Computed values

* reaction SiHCl$_3$* → SiCl$_3$* + H* on Si-terminated NiSi$_2$(111) precovered with 7.8 CO per nm², supercell area of 1.15 nm²: r2SCAN+rVV10//rev-vdW-DF2 (remark: the same calculation in rev-vdW-DF2 missed its lab check on clean surfaces' barriers; the surface itself rearranges; the layer rearranges into a lower form than its reference; the layer has a lower arrangement that the search missed; counts from the reactant's rearranged layer; the top may be too high, as its layer is in a higher form than the reactant's; the layer is metastable; only an estimate, as no saddle converged) activation barrier from the adsorbed reactant 1.71 eV
* surface reaction Hf(NH$_2$)Cl(ads) → Hf(HCl)(NH)(ads) on HfN(100) with Hf/N termination: rev-vdW-DF2 (remark: this method missed its lab check) activation barrier from the adsorbed reactant 3.58 eV
* dissociation of adsorbed H$_2$O into adsorbed OH and H on Rh(111) with 1.9 preadsorbed Cp ligands per nm², supercell area of 1.57 nm²: RPBE//rev-vdW-DF2 activation barrier from the adsorbed reactant 1.02 eV, reverse activation barrier from the separately adsorbed products 0.75 eV, energy of the transition state relative to the gas-phase reactant 0.91 eV
* the reaction CH4* → CH3* + H* on Si-terminated tetragonal MoSi2(112) precovered with 6.5 CH3 per nm², 1.24 nm² cell: optB88-vdW//rev-vdW-DF2 (remark: the same calculation in rev-vdW-DF2 missed its lab check on clean surfaces' barriers; the surface itself rearranges; the layer has a lower arrangement that the search missed; may include a further rebuilding of the surface) activation barrier from the adsorbed reactant 2.12 eV
* the reaction Al(N(CH3)2)3* → Al(N(CH3)2)2* + N(CH3)2* on Al/Ni-terminated NiAl(110) precovered with 2.4 dmap per nm², 1.64 nm² cell, dmap: 1-dimethylamino-2-propoxide: r2SCAN+rVV10//rev-vdW-DF2 (remark: the same calculation in rev-vdW-DF2 missed its lab check on clean surfaces' barriers; the surface itself rearranges; the layer rearranges into a higher form than its reference, and a lower one may exist; the layer has a lower arrangement that the search missed) activation barrier from the adsorbed reactant 0.84 eV
* Mo(NH)I$_3$* rearrangement to Mo(HI)NI$_2$* over Mo/N-terminated β-Mo$_2$N(001): optB88-vdW//rev-vdW-DF2 (remark: the same calculation in rev-vdW-DF2 missed its lab check; the program warned about an electronic state; only an estimate, as no saddle converged) activation barrier from the adsorbed reactant 2.58 eV
* reaction [CH3][N]1[SiH]2[N]([CH3])[C]12[CH3]* → cyclo[C(CH3)N(CH3)SiHN(CH3)]* on Ni(111): RPBE//rev-vdW-DF2 (remark: it probably has a faster way to split; further bonds break past the saddle; the top lies below the separated reactants or products) activation barrier from the adsorbed reactant 1.02 eV, energy of the transition state relative to the gas-phase reactant -1.43 eV
* elementary step Al(C$_2$H$_5$)$_3$Cl* → Al(C$_2$H$_5$)$_3$* + Cl* on the Al/Cu-terminated η2-CuAl(001) surface, with cell axes ordered b < c < a: RPBE//rev-vdW-DF2 (remark: only an estimate, as no saddle converged) activation barrier from the adsorbed reactant 0.89 eV
* surface reaction NH(ads) → H(ads) + N(ads) on Ir(100): RPBE//rev-vdW-DF2 activation barrier from the adsorbed reactant 1.09 eV
* the reaction PF2O* → PFO* + F* on Pt(111): optB88-vdW//rev-vdW-DF2 (remark: the same calculation in rev-vdW-DF2 missed its lab check) activation barrier from the adsorbed reactant 1.66 eV
* elementary step CH$_3$NC(CH$_3$)NCH$_2$O* + * → CH$_3$NC(CH$_3$)NCH$_2$* + O* on Cu(111): rev-vdW-DF2 (remark: this method missed its lab check) activation barrier from the adsorbed reactant 0.98 eV
* PF(a) → F(a) + P(a) dissociation step on the Co/Si-terminated CoSi$_2$(110) facet: RPBE//rev-vdW-DF2 activation barrier from the adsorbed reactant 0.47 eV